{"formula": "K2NiF4-type dicalcium silicate", "xc": "HISS", "theoretical direct gap Eg,dir [eV]": 7.902}
{"formula": "monoclinic Hg2Zn2STe3(010) surface", "sg": "Cm, No. 8", "case": "10.8 Å thin film", "xc": "HSE12", "theoretical direct gap Eg,dir [eV]": 1.927}
{"formula": "orthorhombic Ag2TlAsS4(010) surface", "sg": "I222, No. 23", "case": "16.9 Å thin film", "xc": "HSE06", "theoretical direct gap Eg,dir [eV]": 2.339}
{"formula": "monoclinic Ga2SSeTe", "sg": "Cm, No. 8", "xc": "HISS", "theoretical direct gap Eg,dir [eV]": 1.982}
{"formula": "orthorhombic RbBeCl3(010) surface", "sg": "Cmc21, No. 36", "case": "20.6 Å thin film", "xc": "PBEsol", "theoretical direct gap Eg,dir [eV]": 5.137}
{"formula": "monoclinic AuSnSbTe3(010) surface", "sg": "P21/m, No. 11", "case": "6.4 Å thin film", "xc": "PBEsol", "theoretical direct gap Eg,dir [eV]": 0.652}
{"formula": "rhombohedral Zn5Se3Te2(11-20) surface", "sg": "R3m, No. 160", "case": "8.2 Å thin film", "xc": "r2SCAN", "theoretical direct gap Eg,dir [eV]": 2.248}
{"formula": "monoclinic Pt2SSe3", "sg": "P21/m, No. 11", "xc": "HSE06+D3(BJ)", "theoretical direct gap Eg,dir [eV]": 0.496}
{"formula": "MgCd4O5", "case": "(001) thin film, about 9 Å thick, with zinc in place of the outermost cadmium", "xc": "HSE12s", "theoretical direct gap Eg,dir [eV]": 2.480}
{"formula": "orthorhombic BiAsS3", "sg": "Pnma, No. 62", "xc": "r2SCAN", "theoretical direct gap Eg,dir [eV]": 1.116}
{"formula": "orthorhombic RbSrCl3", "sg": "Pnma, No. 62", "xc": "HSE06", "theoretical direct gap Eg,dir [eV]": 6.632}
{"formula": "VGe2O6", "sg": "C2/c", "case": "(001) surface, 5.2 Å film", "xc": "PBEsol", "remark": "doubtful: the gap is so narrow that the bands may be crossed or inverted", "theoretical direct gap Eg,dir [eV]": 0.065}
{"formula": "trigonal thallium hexafluorogermanate(11-20) surface", "sg": "P-3m1, No. 164", "case": "8.7 Å thin film", "xc": "r2SCAN", "theoretical direct gap Eg,dir [eV]": 5.276}
{"formula": "monoclinic W2S2SeTe", "sg": "Cm, No. 8", "xc": "HSE06+D3", "theoretical direct gap Eg,dir [eV]": 1.781}
{"formula": "rhombohedral Ga2Al2NP3(11-20) surface", "sg": "R3m, No. 160", "case": "5.5 Å thin film", "xc": "HISS", "theoretical direct gap Eg,dir [eV]": 1.721}
{"formula": "monoclinic AuPS2", "sg": "Pm, No. 6", "xc": "HSEsol", "theoretical direct gap Eg,dir [eV]": 1.632}
{"formula": "orthorhombic K5H4F(100) surface", "sg": "Immm, No. 71", "case": "7.8 Å thin film", "xc": "HSE06", "theoretical direct gap Eg,dir [eV]": 3.689}
{"formula": "LaO2", "sg": "Amm2", "case": "(010) surface, 5.6 Å film", "xc": "HISS", "theoretical direct gap Eg,dir [eV]": 4.725}
{"formula": "HfZr3S8", "sg": "R-3m", "case": "sheet, 1 layer", "xc": "HSE06+D3", "theoretical direct gap Eg,dir [eV]": 1.990}
{"formula": "orthorhombic CdHg2SeTe2(010) surface", "sg": "Cmc21, No. 36", "case": "11.7 Å thin film", "xc": "HSE06", "theoretical direct gap Eg,dir [eV]": 1.316}
{"formula": "monoclinic RhNbSe2Te2", "sg": "Pm, No. 6", "case": "isolated sheet, 1L", "xc": "rev-vdW-DF2", "theoretical direct gap Eg,dir [eV]": 0.443}
{"formula": "monoclinic Hf2STe3", "sg": "C2/m, No. 12", "case": "isolated sheet, 1L", "xc": "HSE12", "theoretical direct gap Eg,dir [eV]": 0.492}
{"formula": "Cs2AgAuCl6", "sg": "I4/mmm", "case": "(100) surface, 10.8 Å film", "xc": "r2SCAN", "theoretical direct gap Eg,dir [eV]": 1.132}
{"formula": "CoVO4", "sg": "C2/m", "case": "(100) surface, 16.6 Å film", "xc": "HSE06", "theoretical direct gap Eg,dir [eV]": 2.974}
{"formula": "PtS2Cl2", "sg": "C2/m", "xc": "vdW-DF2", "theoretical direct gap Eg,dir [eV]": 0.772}
{"formula": "K2CaBr4", "sg": "C2/m", "xc": "GAM", "theoretical direct gap Eg,dir [eV]": 4.024}
{"formula": "trigonal InSnSe3", "sg": "P-31m, No. 162", "case": "isolated sheet, N = 2 layers", "xc": "r²SCAN+rVV10", "theoretical direct gap Eg,dir [eV]": 1.132}
{"formula": "monoclinic Mg3WO6(010) surface", "sg": "P21/c, No. 14", "case": "10.6 Å thin film", "xc": "N12-SX", "theoretical direct gap Eg,dir [eV]": 4.473}
{"formula": "rhombohedral CaLaAsSe", "sg": "R3m, No. 160", "xc": "HSE06", "theoretical direct gap Eg,dir [eV]": 1.819, "direction-averaged hole mass mh (harmonic mean) [m0]": 0.637}
{"formula": "rhombohedral V2Ru3Ge2(11-20) surface", "sg": "R3m, No. 160", "case": "6.2 Å thin film", "xc": "HISS", "remark": "doubtful", "theoretical direct gap Eg,dir [eV]": 0.338}
{"formula": "orthorhombic Ca3VN3(001) surface", "sg": "Cmcm, No. 63", "case": "7.5 Å thin film", "xc": "HSE06", "theoretical direct gap Eg,dir [eV]": 0.705}
{"formula": "orthorhombic In3Al2Sb5(100) surface", "sg": "Imm2, No. 44", "case": "6.8 Å thin film", "xc": "HSE06", "theoretical direct gap Eg,dir [eV]": 0.849}